Task: estimate the GGA-PBEsol result for t-phase HfO2 (space group P42/nmc) with 3.12 cation% Gd and 3.12 cation% Nb (no applied stress, one SQS realization with cell contents Hf30GdNbO64) (remark: not checked against measurements).
Answer: minimum pseudocubic lattice parameter 5.052 Å, intermediate pseudocubic lattice parameter 5.058 Å and largest pseudocubic lattice parameter 5.178 Å

Q: What does GGA-PBEsol give for Sc-doped Pbcn Hf0.5Zr0.5O2 (6.25 cat.% Sc) with compensating O vacancies on 1.56% of O sites (coherent with the (001) plane of the polar phase at -2% biaxial strain, in its own most stable orientation, one SQS supercell (Hf15Zr15Sc2O63)) (remark: not checked against measurements)?
A: The minimum pseudocubic lattice parameter is 4.933 Å, the intermediate pseudocubic lattice parameter is 5.128 Å and the largest pseudocubic lattice parameter is 5.701 Å.

Task: estimate the DFT-LDA result for monoclinic P21/c Hf0.75Zr0.25O2 with uncompensated V_O on 3.12% of the O sites (no applied stress, one SQS realization with cell contents Hf24Zr8O62) (remark: not checked against measurements).
Answer: minimum pseudocubic lattice parameter 5.048 Å, intermediate pseudocubic lattice parameter 5.156 Å and largest pseudocubic lattice parameter 5.198 Å

Q: What does DFT-LDA give for antipolar o-HfO2 (Pbca) with 6.25% Al cation substitution compensated by 1.56% vacancies on the O sublattice (coherent with the (001) plane of the polar phase at +3% biaxial strain, in its own most stable orientation, one SQS supercell (Hf30Al2O63)) (remark: not checked against measurements)?
A: The minimum pseudocubic lattice parameter is 4.816 Å, the intermediate pseudocubic lattice parameter is 5.107 Å and the largest pseudocubic lattice parameter is 5.322 Å.

Q: What does HSE give for t-phase ZrO2 (space group P42/nmc) with 3.12 cation% Ba and 6.25 cation% Nb (no applied stress, one SQS realization with cell contents Zr29Nb2BaO64) (remark: not checked against measurements; the tetragonal cell is distorted, and is tetragonal only on average)?
A: The minimum pseudocubic lattice parameter is 5.098 Å, the intermediate pseudocubic lattice parameter is 5.108 Å and the largest pseudocubic lattice parameter is 5.246 Å.

Task: estimate the r2SCAN+rVV10 result for monoclinic (P21/c) HfO2 with Y on 6.25% of the cation sites and compensating vacancies on 1.56% of the O sites, with the dopants filling adjacent cation planes in turn, normal to the polar phase's b axis (stress-free, Hf30Y2O63 cell).
Answer: minimum pseudocubic lattice parameter 5.114 Å, intermediate pseudocubic lattice parameter 5.196 Å and largest pseudocubic lattice parameter 5.280 Å

Task: estimate the r²SCAN result for monoclinic (P21/c) HfO2 with In on 6.25% of the cation sites and compensating vacancies on 1.56% of the O sites (clamped to the polar phase's (001) plane at -2% biaxial strain, in its own lowest orientation, one quasi-random Hf30In2O63 cell) (remark: not checked against measurements).
Answer: minimum pseudocubic lattice parameter 4.939 Å, intermediate pseudocubic lattice parameter 5.143 Å and largest pseudocubic lattice parameter 5.376 Å

Q: What does r²SCAN give for ZrO2, o-phase, Pbca, antipolar (coherent with the (001) plane of the polar phase at -1% biaxial strain, in its own most stable orientation) (remark: not checked against measurements)?
A: The minimum pseudocubic lattice parameter is 5.021 Å, the intermediate pseudocubic lattice parameter is 5.119 Å and the largest pseudocubic lattice parameter is 5.233 Å.

Q: What does DFT-LDA give for polar Pca2₁ ZrO2 containing Sc on 6.25% of cation sites together with compensating O-site vacancies on 1.56% of O sites (coherent with the (111) plane of the polar phase at -3% biaxial strain, in its own most stable orientation, one SQS supercell (Zr30Sc2O63)) (remark: not checked against measurements)?
A: The minimum pseudocubic lattice parameter is 4.969 Å, the intermediate pseudocubic lattice parameter is 4.999 Å and the largest pseudocubic lattice parameter is 5.134 Å.

Task: estimate the DFT-LDA result for antipolar o-Hf0.5Zr0.5O2 (Pbca) with 12.5% Al cation substitution compensated by 3.12% vacancies on the O sublattice (no applied stress, one SQS realization with cell contents Hf14Zr14Al4O62) (remark: not checked against measurements).
Answer: minimum pseudocubic lattice parameter 4.937 Å, intermediate pseudocubic lattice parameter 4.986 Å and largest pseudocubic lattice parameter 5.134 Å

Task: estimate the GGA-PBEsol result for Hf0.5Zr0.5O2:Ce (12.5 cat%) in the monoclinic P21/c phase (coherent with the (001) plane of the polar phase at -2% biaxial strain, in its own most stable orientation, one SQS supercell (Hf14Zr14Ce4O64)) (remark: not checked against measurements; the monoclinic phase is strongly distorted).
Answer: minimum pseudocubic lattice parameter 4.985 Å, intermediate pseudocubic lattice parameter 5.171 Å and largest pseudocubic lattice parameter 5.444 Å

Q: What does HSE give for tetragonal (P42/nmc) ZrO2 with Cr on 12.5% of the cation sites and compensating vacancies on 3.12% of the O sites (stress-free, one quasi-random Zr28Cr4O62 cell) (remark: not checked against measurements; the tetragonal cell is distorted, and is tetragonal only on average)?
A: The minimum pseudocubic lattice parameter is 5.059 Å, the intermediate pseudocubic lattice parameter is 5.095 Å and the largest pseudocubic lattice parameter is 5.125 Å.

Q: What does GGA-PBEsol give for t-phase ZrO2 (space group P42/nmc) with 3.12 cation% Y and 3.12 cation% V (no applied stress, one SQS realization with cell contents Zr30YVO64) (remark: not checked against measurements)?
A: The minimum pseudocubic lattice parameter is 5.075 Å, the intermediate pseudocubic lattice parameter is 5.082 Å and the largest pseudocubic lattice parameter is 5.174 Å.

Q: What does GGA-PBEsol give for polar orthorhombic (Pca21) ZrO2 with Gd on 6.25% of the cation sites and compensating vacancies on 1.56% of the O sites (clamped to the polar phase's (001) plane at -2% biaxial strain, in its own lowest orientation, one quasi-random Zr30Gd2O63 cell) (remark: not checked against measurements)?
A: The minimum pseudocubic lattice parameter is 4.975 Å, the intermediate pseudocubic lattice parameter is 5.157 Å and the largest pseudocubic lattice parameter is 5.292 Å.

Q: What does r2SCAN+rVV10 give for monoclinic ZrO2 (P21/c) alloyed with Sc and V at 3.12% and 3.12% of the metal sites, respectively (no applied stress, one SQS realization with cell contents Zr30ScVO64) (remark: not checked against measurements)?
A: The minimum pseudocubic lattice parameter is 5.125 Å, the intermediate pseudocubic lattice parameter is 5.201 Å and the largest pseudocubic lattice parameter is 5.315 Å.

Q: What does GGA-PBEsol give for polar Pca2₁ Hf0.5Zr0.5O2 containing La on 6.25% of cation sites together with compensating O-site vacancies on 1.56% of O sites (coherent with the (111) plane of the polar phase at +1% biaxial strain, in its own most stable orientation, one SQS supercell (Hf15Zr15La2O63)) (remark: not checked against measurements)?
A: The minimum pseudocubic lattice parameter is 5.082 Å, the intermediate pseudocubic lattice parameter is 5.120 Å and the largest pseudocubic lattice parameter is 5.289 Å.